Computed values

Mg2B2O (R-3m, #166) | DFT-r2SCAN | enthalpy of formation -1.22 eV per atom
NbTiCCl2 (P3m1, #156) | DFT-PBEsol | enthalpy of formation -1.32 eV per atom
SrAlSiH (P3m1) | DFT-HSE06 | enthalpy of formation -0.49 eV per atom
Cu2BiYS4 (P3m1, #156) | DFT-PBEsol | enthalpy of formation -0.86 eV per atom
LiBeBN2 (Pmm2) | DFT-r2SCAN | enthalpy of formation -1.00 eV per atom
NaSi5BO12 (P21) | r2SCAN+rVV10 | enthalpy of formation -2.89 eV per atom
AlTeBr (Pca2_1, #29) | r2SCAN+rVV10 | enthalpy of formation -0.85 eV per atom
SrMg3Pd (P4/mbm) | DFT-r2SCAN | enthalpy of formation -0.29 eV per atom
ScGeS (P4/nmm, #129) | DFT-r2SCAN | enthalpy of formation -1.32 eV per atom
PdNb4 (Fmmm, #69) | r2SCAN+rVV10 | enthalpy of formation -0.13 eV per atom
CaSrSi (Pnma, #62) | DFT-r2SCAN | enthalpy of formation -0.55 eV per atom
CuMg4Yb (P-62m, #189) | DFT-r2SCAN | enthalpy of formation -0.09 eV per atom
PtKP (P6_3/mmc, #194) | DFT-r2SCAN | enthalpy of formation -0.62 eV per atom
Ca4ICl3F4 (P4mm, #99) | vdW-DF3-opt2 | enthalpy of formation -3.27 eV per atom
Na2Sm3O(BO3)3 (P1) | DFT-r2SCAN | enthalpy of formation -3.04 eV per atom
Pt5NiZr2 (P4/mmm, #123) | DFT-r2SCAN | enthalpy of formation -1.01 eV per atom
Bi2PbLi2 (I4mm, #107) | r2SCAN+rVV10 | enthalpy of formation -0.26 eV per atom
A15 Ta3Sb | DFT-r2SCAN | enthalpy of formation -0.16 eV per atom
AuZnIn (F-43m) | DFT-r2SCAN | enthalpy of formation -0.23 eV per atom
TlRb2Ge3F9 (P3m1, #156) | DFT-r2SCAN | enthalpy of formation -2.42 eV per atom
HfTi2O (Cmmm) | DFT-PBEsol | enthalpy of formation -1.51 eV per atom
LaCI (C2/m, #12) | r2SCAN+rVV10 | enthalpy of formation -1.10 eV per atom
BST50 (R3m, #160) | DFT-r2SCAN | enthalpy of formation -3.42 eV per atom
BaLi2GeSe4 (I-42m, #121) | DFT-HSE06 | enthalpy of formation -1.30 eV per atom
Ti4AlN5 (P3m1, #156), no spin | DFT-r2SCAN | enthalpy of formation -1.79 eV per atom
NbY4Te5 (I4/m, #87) | DFT-r2SCAN | enthalpy of formation -1.18 eV per atom
Zr2CBr2 MXene | rev-vdW-DF2 | enthalpy of formation -1.34 eV per atom
CaMn2Pt3 (P6/mmm) | DFT-r2SCAN | enthalpy of formation -0.72 eV per atom
MoVCuO6 (Cm, #8) | r2SCAN+rVV10 | enthalpy of formation -2.02 eV per atom
Rb2MgC2O6 (R-3m, #166) | DFT-r2SCAN | enthalpy of formation -2.02 eV per atom
MoSnO4 (I4_1/a, #88) | r2SCAN+rVV10 | enthalpy of formation -1.88 eV per atom
molybdenum diselenide (C2/m, #12) | HSE06+D3 | enthalpy of formation -0.62 eV per atom; vs measured: MoSe2 (P63/mmc): formation enthalpy -234.4 kJ/mol (298 K, fluorine combustion calorimetry)